Simulation summary

| compound | system | functional | remark | NQCC C_Q for ¹⁷O [MHz] | asymmetry parameter of the nuclear quadrupole interaction |
|---|---|---|---|---|---|
| amorphous multicomponent oxide with In, Ga and Zn cations in a mole ratio of 4:1:1 | O atom (bonded to 3 In; 2.96 Å from the defect) at interstitial H (charge +1; as a hydroxyl; nearest metals In at 2.4 Å, In at 2.6 Å, In at 2.7 Å, Zn at 2.7 Å and In at 3.1 Å) | r2SCAN meta-GGA | such values missed their lab check; a learned potential made the glass | 4.87 | 0.33 |